Simulation summary

We ran DFT (r2SCAN) on ordered K$_{0.75}$Na$_{0.25}$NbO$_3$ (Im$\bar{3}$m, No. 229) (biaxially strained by -2.4% in the (111) plane) (remark: doubtful) and found that its hole eff. mass (directional harmonic avg.) is 1.476 m₀.
When Ti$_3$Fe$_2$Pd (P4/mmm, No. 123) (biaxially strained by +3% in the (001) plane) is calculated with MACE-MPA-0 (machine-learned potential), the atomic volume is 14.0 Å³/atom.
We ran DFT-PBEsol on TlSe-type In$_{0.5}$Ga$_{0.5}$Se (+1.6% axial strain in the [110] direction) and found that its elastic strain energy is 0.721 meV per atom and its uniaxial normal stress (compression negative) is 0.584 GPa.
We ran DFT (r2SCAN) on ordered Sr$_6$AgIn$_{0.5}$Ga$_{0.5}$ (Cmmm, No. 65) and found that its atomic volume is 42.8 Å³/atom.
We ran hybrid DFT (HSE06) on LiGeBiSe$_3$ (Cm, No. 8) and found that its calculated energy band gap is 0.69 eV.
We ran MACE-MPA-0 (machine-learned potential) on CaSc$_2$Zn$_6$ (P6/mmm, No. 191) and found that its elastic modulus C$_{44}$ is 33.37 GPa, its isotropic Poisson ratio (VRH) is 0.241, its longitudinal sound velocity v$_l$ (polycrystalline) is 4.564 km/s, its polycrystalline shear wave velocity is 2.665 km/s and its Debye temperature (elastic) is 331.4 K.
We ran r2SCAN-L on P$_4$Se$_2$S$_3$ (C2/c, No. 15) (remark: doubtful) and found that its hole eff. mass (directional harmonic avg.) is 0.823 m₀.
When BaNbF6 (Fm-3m, cubic) is calculated with DFT-PBEsol, the atomic volume is 23.3 Å³/atom.
We ran HSEsol on ordered BaMg$_2$Zn$_{0.5}$Cd$_{0.5}$Au (P4mm, No. 99) (remark: doubtful) and found that its electronic DOS in a window of about ±0.4 eV centered on the Fermi energy is 0.504 states/eV per atom.
We ran GLLB-SC on B$_7$As$_3$Sb$_4$ (R3, No. 146) (biaxially strained by -2.4% in the (0001) plane) and found that its CBM effective mass is 0.32 m₀.
We ran DFT (r2SCAN) on Nb$_3$Pd$_2$ (I4/mmm, No. 139) and found that its calculated energy band gap is 0.00 eV.
When Mg2SnSiN4 (I-4) (-1.5% biaxial strain in the (001) plane) is calculated with DFT (r2SCAN) (remark: without LO-TO splitting), the ω$_{max}$(Γ) is 795 1/cm.